Calculated properties

NH2NH on (CH3)3CN/Mo(110) at a precoverage of 2.9 (CH3)3CN/nm², slab area 1.75 × 10⁻¹⁴ cm² per cell by r2SCAN+rVV10//rev-vdW-DF2 (remark: the same calculation in rev-vdW-DF2 missed its lab check on clean surfaces; the clean surface's cell may differ in width) => change in adsorption energy relative to the clean surface (positive = weaker binding) 0.42 eV
Ru(EtCp)(dmpd) adsorbed on Ru(0001) precovered with 0.6 dmpd per nm², 1.59 nm² cell, dmpd: 2,4-dimethylpentadienyl by RPBE//rev-vdW-DF2 (remark: the same calculation in rev-vdW-DF2 missed its lab check on clean surfaces; it binds differently on the clean surface) => change in adsorption energy relative to the clean surface (positive = weaker binding) 0.27 eV